Simulation summary

At the r²SCAN level, ordered Na$_{0.8}$Li$_{0.2}$I (Immm) shows a calculated E$_{g}$ of 4.50 eV.
According to HISS+SOC, the (100) surface of Hg2Zn3S4Se (I-4m2) (5.9 Å film) (remark: doubtful: it includes the strain energy of another functional's geometry) has a surface energy γ of 0.42 J/m².